Sc4Mg3Si2 in P2/m
functional: r2SCAN
bulk modulus B_0: 60 GPa